Calculated properties

According to GGA-PBEsol, Zr5Cd2C3 (R-3m) has a lowest zone-centre optic mode frequency (negative when imaginary) of 26.41 1/cm.
According to EAM (force field), Ni8Pt2Co (C2/m, No. 12) ((010)-plane biaxial strain: +0.5%) has an average volume per atom of 11.4 A^3/atom.
At the PBEsol+SOC level, A15 niobium metal shows a density of electronic states g(E) within roughly 0.2 eV on either side of the Fermi level of 1.427 states/eV per atom.
According to vdW-DF3-opt2, Sn2ZnY (P4/nmm, No. 129) has a density of electronic states g(E) within roughly 0.2 eV on either side of the Fermi level of 0.415 states/eV per atom.